WC gives orthorhombic Zr₃VCN₃ in Amm2, #38 a magnetic moment of 0.08 μB per atom.